Computed values

DFT (r2SCAN) gives the fcc Cu Σ3(112)[11̄0] symmetric tilt GB with Al solute (substitutional at Cu site, 6.39 solute atoms/nm²) a closest Al-Cu approach of 2.53 Å, a closest Al-Al approach of 2.53 Å and a change in grain boundary normal expansion with respect to the clean boundary of 0.07 Å.
DFT (r2SCAN) gives θ-CuAl₂ symmetric tilt grain boundary (112)[11̄0] with substitutional Al on Cu sites (areal solute density 1.21 atoms/nm²) (remark: may include another fault beside the boundary; a lower structure may exist) a closest Al-Cu approach of 2.41 Å, a closest Al-Al approach of 2.57 Å and a change in grain boundary normal expansion with respect to the clean boundary of 0.06 Å.